Within HSE06, Rb$_4$GeBr$_6$ [R$\bar{3}$c] is found to have a theoretical band gap of 4.40 eV.